DFT results

- perovskite BaZrO3, (001) film at -1% biaxial strain, space group I4/mcm, pseudocubic axes a ≤ b: r2SCAN+rVV10 (remark: not checked against measurements) lattice constant a 4.152 Å, lattice constant b 4.152 Å, lattice constant c 4.222 Å, volume per formula unit 72.79 Å³, mean bond angle at the anions that join octahedra 173.4 degrees
- h-BN-like AlN with 25% Sc substitution on the cation sublattice, layers constrained to be planar, εxx = εyy = -2% referred to the wurtzite phase's (0001) plane, one SQS realization, Al₃₆Sc₁₂N₄₈: r2SCAN+rVV10 (remark: not checked against measurements) lattice constant a 3.156 Å, lattice constant c 4.569 Å